Simulation summary

According to GGA-PBE, Zr<sub>4</sub>MgGeC<sub>2</sub> (P-6m2) has a formation energy from the elements of -0.70 eV/atom. At the r²SCAN level, TlCuO (P4<sub>3</sub>22) (remark: doubtful) shows a formation energy from the elements of -0.52 eV/atom. At the GGA-PBE level, CsKAgSbCl6 (P42/mmc) (remark: doubtful: it includes the strain energy of another functional's geometry) shows a formation energy from the elements of -1.38 eV/atom. At the PET-OMAD-S (machine-learned potential) level, Hf2Ti2C3N (R-3m) shows a formation energy from the elements of -1.23 eV/atom. According to GGA-PBE, ScMn<sub>5</sub>Sn<sub>2</sub>C<sub>2</sub> (I4/mmm) has a formation energy from the elements of -0.07 eV/atom. According to MACE-MPA-0 (machine-learned potential), MgSnO<sub>2</sub> (P4mm) (remark: doubtful: it includes the strain energy of another functional's geometry) has a formation energy from the elements of -1.89 eV/atom. At the GGA-PBEsol level, CdZn<sub>3</sub>Te<sub>4</sub> (P-43m) shows a formation energy from the elements of -0.39 eV/atom. According to DFT-LDA, Hg<sub>4</sub>Te<sub>3</sub>Se (P-43m) has a formation energy from the elements of -0.15 eV/atom. At the GGA-PBE level, Ag<sub>2</sub>Ni<sub>3</sub>P (R-3m) shows a formation energy from the elements of -0.12 eV/atom. According to SevenNet-0 (machine-learned potential), In<sub>2</sub>GaPAs<sub>2</sub> (Imm2) has a formation energy from the elements of -0.26 eV/atom. According to r²SCAN, rocksalt rubidium chloride has a formation energy from the elements of -2.21 eV/atom. Measurements on it find a formation enthalpy of -435.4 kJ/mol (298 K). At the r²SCAN level, Na<sub>2</sub>LiOs<sub>2</sub>O<sub>6</sub> (R-3) (remark: doubtful: it includes the strain energy of another functional's geometry) shows a formation energy from the elements of -1.41 eV/atom. At the PET-OMAD-S (machine-learned potential) level, Ti<sub>2</sub>Ru<sub>3</sub>RhAl<sub>2</sub> (P4/mmm) shows a formation energy from the elements of -0.78 eV/atom. According to PET-OMat-S (machine-learned potential), Co3Ni2Si10 (C2/m) has a formation energy from the elements of -0.44 eV/atom. At the WC level, ZrZn3 (Pm-3m) shows a formation energy from the elements of -0.27 eV/atom. According to GGA-PBE, TaNb<sub>6</sub>C<sub>7</sub> (P-6m2) has a formation energy from the elements of -0.21 eV/atom. At the GGA-PBEsol level, TiSSe (P63mc) (remark: doubtful: it includes the strain energy of another functional's geometry) shows a formation energy from the elements of -1.19 eV/atom. At the r²SCAN level, YCoGa<sub>5</sub> (P4/mmm) (remark: doubtful: it includes the strain energy of another functional's geometry) shows a formation energy from the elements of -0.47 eV/atom. At the GGA-PBE level, Ti<sub>2</sub>CN (C2/m) (C2/m ordered phase) (remark: doubtful: it includes the strain energy of another functional's geometry) shows a formation energy from the elements of -1.35 eV/atom. At the PBE+D3(BJ) level, CuSe (copper(II) selenide) (Fm-3m) shows a formation energy from the elements of -0.07 eV/atom. When CuSe (P63/mmc) is measured, the formation enthalpy is -39.5 kJ/mol (298 K). At the SCAN level, TaPO (P2<sub>1</sub>/c) (remark: doubtful: it includes the strain energy of another functional's geometry) shows a formation energy from the elements of -1.49 eV/atom. According to PET-OMat-S+D3(BJ) (machine-learned potential), YScGaN<sub>3</sub> (Imm2) has a formation energy from the elements of -1.31 eV/atom. According to SevenNet-l3i5 (machine-learned potential), Ru<sub>11</sub>Pt (Pmm2) has a formation energy from the elements of 0.01 eV/atom. According to PET-OMat-S (machine-learned potential), IrPd<sub>7</sub>Ge<sub>2</sub>Si<sub>6</sub> (Pm) has a formation energy from the elements of -0.52 eV/atom.